r2SCAN+rVV10//rev-vdW-DF2 gives CH2NCH2* → CH2N* + CH2* on Si-terminated NiSi2(111) (remark: not checked against measurements) a reaction energy for separately adsorbed reactants and products of 0.47 eV.
rev-vdW-DF2//r2SCAN+rVV10 predicts that the etch step (*Si)Si(OH)3 + OH(g) → *Si• + Si(OH)4(g) (OH• breaking the last Si-Si back bond; once the site has reacted with 2 H2O) on (111) surface of silicon with one H atop every top-layer Si atom (in-plane supercell area: 1.15 nm2) (remark: not checked against measurements) has a reaction energy ΔE = E(separated products) − E(separated reactants) of -3.56 eV.